Calculated properties

crystal; symmetry; theory; bulk modulus [GPa]; experiment
CrPtF6; P-1; DFT-r2SCAN; 49; -
TaCr₅; Cmmm; PET-OMat-S (machine-learned potential); 215; -
CaMgV₂O₇; C2; DFT-PBEsol; 84; -
HfZrAg₈; C2/m; DFT-r2SCAN; 110; -
SrPtSn₃; I4mm; PET-OMat-S (machine-learned potential); 62; -
Mg₂CoAl; P6₃/mmc; DFT-r2SCAN; 77; -
Mn2Pd3Ni3; Pmmm; SevenNet-l3i5 (machine-learned potential); 146; -
La₄Y₂Ge₃Se₃; C2/m; PET-OMat-S (machine-learned potential); 60; -
CaYPt₂Ga; Imm2; MACE-MPA-0 (machine-learned potential); 91; -
NbCrMo4; Cmmm; DFT-HSE06; 263; -
Al₂Co₃; R-3m; PET-OMat-S (machine-learned potential); 157; -
magnesium gallate (MgGa₂O₄); Pnma; SevenNet-0 (machine-learned potential); 169; MgGa2O4 (spinel, Fd-3m): bulk modulus 192 GPa (single crystal, 298 K, derived from measured elastic stiffnesses)
PdAu5Cu4; Cmmm; PET-OMat-S (machine-learned potential); 141; -
Te; Pm-3m; DFT-PBEsol; 58; Te (P3121): bulk modulus 23 GPa (298 K)
TiAg; P4/mmm; DFT-PBEsol; 128; -
Au₈Zn₂Al; C2/m; DFT-PBEsol; 147; -
Ti₂Se; P6₃/mmc; DFT-HSE06; 128; -
MgCeRu₂P₂; P-3m1; PET-OMat-S (machine-learned potential); 130; -
Ba2IrO4; P2/m; DFT-r2SCAN; 80; -
Sn₇C₂Si₅; R3m; PET-OMAD-S (machine-learned potential); 67; -
La₂Mo₂C₃; C2/m; PET-MAD-S 1.6 (machine-learned potential); 110; -
Y₄SeS₄; C2/m; PET-MAD-S 1.6 (machine-learned potential); 58; -
HfTaAg; P4/nmm; DFT-PBEsol; 151; -
In₄P₃Bi; I-42m; GFN1-xTB (tight binding); 58; -
SrPd₃Ge; Imma; DFT-r2SCAN; 86; -
Hf₂NbWC₄; C2/m; SevenNet-0 (machine-learned potential); 289; -
Hg₂Be₄S₃Se₃; P3m1; MACE-MPA-0+D3(BJ) (machine-learned potential); 79; -
V₇Cr; I4/mmm; MACE-MPA-0 (machine-learned potential); 208; -
TaRhAu; I4mm; MACE-MPA-0 (machine-learned potential); 213; -
URhSb; F-43m; DFT-PBEsol; 134; -
Y₄SSe₅; C2/m; PET-OMAD-S (machine-learned potential); 41; -
TiBi; P2₁3; HSE12; 104; -